First-principles data

- C5FeS5 (#15): rVV10 me* 2.85 mₑ
- NiCo6Ge (#187), +1.5% biaxial strain in the (0001) plane, other dimensions held: DFT-PBEsol near-Fermi-level density of states (DOS, window half-width ≈ 0.2 eV) 1.155 states/eV per atom, spin polarisation of the electronic states near the Fermi level -70.26 %, maximum local spin moment 1.502 μB, E_strain 7.908 meV/atom, half-trace of the in-plane stress tensor (compression negative) 7.594 GPa
- AgBaCoH6 (#216): DFT-PBEsol volume per atom 10.6 Å^3/atom
- NiVO4 (P2/c): DFT (r2SCAN) density ρ 5.193 g/cc, average distance from each atom to its closest neighbor 1.826 Å, a 4.312 Å, lattice constant b 5.377 Å, lattice constant c 4.789 Å, lattice parameter β (conventional cell) 90.80 deg